Cmcm ZrSi₂ (021)/P4̄m2 AlInP₂ (112) [zincblende (110)] by r²SCAN+rVV10 (remark: this method failed a lab check: work of separation) => work of separation 1.33 J/m²